Task: estimate the HSE06 result for interstitial Ir in diamond cubic Si (Fd-3m) (net spin 1 μB at charge 0 and 0 μB at charge -1) (remark: such values missed their lab check).
Answer: ΔE_rel at q = 0, initial geometry q = -1 0.19 eV, HR factor, q = 0, starting at the q = -1 geometry 17, ħω_eff, charge state q = 0, along the 0/-1 configuration coordinate 11 meV, ΔE_rel at q = -1, initial geometry q = 0 0.19 eV, HR factor, q = -1, starting at the q = 0 geometry 18 and ħω_eff, charge state q = -1, along the 0/-1 configuration coordinate 11 meV

Task: estimate the PBEsol on r2SCAN+rVV10 geometries result for a zero-bias junction of w-GaN(0001) with C-terminated TiC(111) on both sides (single-domain film of 8 cation layers, rocksalt TiC strained to the film lattice) (remark: the same calculation in HSE06 missed its lab check; an interface reacted; a band edge is near the Fermi level in r2SCAN+rVV10, so carriers may spill into the film; in GaN, electron barriers came out too high and hole barriers too low).
Answer: Schottky barrier for electrons ΦBn (P away from the contact) 0.10 eV, conduction-band offset from the electrode Fermi level (P toward the interface) 1.60 eV, p-type Schottky barrier with polarisation pointing away from the interface 1.78 eV and EF − EV at the interface that the polarisation points towards 0.27 eV

Q: What does PBE0-D3(BJ)//ωB97X-D3(BJ) give for gaseous GaMe2(CH2SiMe3) (name: dimethyl(trimethylsilylmethyl)gallium)?
A: The vertical IP is 8.74 eV.

Task: estimate the r2SCAN+rVV10 result for a Pca2_1 Hf0.5Zr0.5O2 (011) slab in vacuum (8 cation layers) (polar axis c, Hf and Zr in alternate planes, at +1.5% biaxial strain, with 1 × (OH⁻ added on the positive face and H⁺ added on the negative face) per 39 Å² cell) (remark: not checked against measurements).
Answer: bulk-normalized polar displacement at the slab center (component along the bulk polarization) 110 %, absolute in-plane polar displacement of the cations with respect to the anions at mid-film 0.218 Å and mid-slab polar offset of cations from anions in the direction of the positive surface 0.211 Å

Q: What does PBE0-D3(BJ)//ωB97X-D3(BJ) give for the gas-phase dissociative electron attachment e⁻ + PdCp(OH) → PdCp⁻ (rearranged) + OH (remark: not checked against measurements; a ground state's spin is unsure)?
A: The thermochemical onset at 0 K is 1.41 eV.

Task: estimate the PW6B95-D3(BJ)//ωB97X-D3(BJ) result for the abstraction reaction IrCl3 + H → IrCl2 + HCl in the gas phase (remark: the same calculation in ωB97M-V missed its lab check on activation energies; strong spin-orbit coupling is left out).
Answer: enthalpy of activation at 298 K relative to the separated reactants on the quartet path -157.6 kJ/mol

Task: estimate the r2SCAN+rVV10 result for the reaction AsH3(g) + H* → AsH2* + H2(g) (exchange with a surface group; the molecule's H atom bonds to the surface group's H atom, and the rest of the molecule stays on the surface) at a surface P atom on H-covered, 2×2-reconstructed InP(001) surface (one H adsorbed on each dimer, 1.39 nm² slab cell).
Answer: ZPE contribution to the surface reaction barrier Ea, referenced to the adsorbed reactant -0.06 eV, zero-point energy correction to the transition-state energy relative to the separated reactants -0.03 eV, ΔE_ZPE of adsorption, prior to reaction 0.03 eV and zero-point energy correction to the reaction energy from the separated reactants to the separated products -0.12 eV

Task: estimate the r2SCAN result for an O atom (bonded to 2 Ga and 1 Zn at 1.82 to 2.03 Å) in non-crystalline In–Ga–Zn oxide with [In]:[Ga]:[Zn] = 1:1:2 (defect-free, melt-quenched sample 5) (remark: such values missed their lab check; a learned potential made the glass).
Answer: C_Q (e²qQ/h) of ¹⁷O 5.32 MHz and electric-field-gradient (EFG) asymmetry η 0.24